DFT results

compound  symmetry  system  theory  result
Rb2AgIrCl6  I4/m  -  HSE06  bulk elastic modulus 27 GPa
TiAg5  P4/mmm, #123  in the unit cell of HfAg5  WC  near-Fermi-level density of states (DOS, window half-width ≈ 0.2 eV) 0.606 states/eV per atom; spin polarization near EF 6.09 %; maximum local spin moment 0.796 μB